## tetragonal BiBrO, two-dimensional (2D) nanosheet, 2-layer slab
GW (G0W0@r2SCAN) results
computed VBM–CBM gap: 3.70 eV
lab value: bulk BiBrO (P4/nmm): band gap = 2.77 eV

## SrAs2Se4 (space group P1)
DFT (PBEsol) results
m_h* (harmonic average over directions): 0.760 mₑ
shear modulus (VRH average): 6.71 GPa
E_Hill: 18.02 GPa
maximum zone-centre phonon frequency ω_max of the modelled cell: 271.6 1/cm
ν_H: 0.343
speed of sound (longitudinal, polycrystalline): 2.442 km/s

## Se5TaTe3W3 (space group Pm), point defect Ta_W[0] (next to 3 Se and 3 Te), 24-atom supercell, elemental reference states
rVV10 results
formation enthalpy: -0.77 eV

## NaCl-type SSr, (110) slab, d_slab = 4.2 Å
HSE06 hybrid DFT results
computed minimum direct band gap: 3.563 eV
lab value: bulk SSr (NaCl structure, Fm-3m): smallest direct gap = 4.83 eV (2 K, at X)

## Al2InNP2 (space group Imm2), (100) slab, d_slab = 9.4 Å
vdW-DF2 results
conduction band minimum below the vacuum level: 4.12 eV

## tetragonal O3PbTi, point defect Cu_Ti, 1-in-8 replacement
r2SCAN+rVV10 results
remark: doubtful: the moment doesn't fit the electron count, so bands are partly filled on this k-mesh
computed largest gap near E_F: 1.491 eV
computed HOMO-LUMO gap: 0.000 eV

## BiInMgSn, (110)-oriented slab, around 7 Å in thickness, indices relative to the ordered structure's axes, outermost In exchanged for Cd
HSE03 results
computed VBM–CBM gap: 0.00 eV

## SnSi5C2Ge4 (space group P1)
AM05 results
density of electronic states g(E) within roughly 0.4 eV on either side of the Fermi level: 0.189 states/eV per atom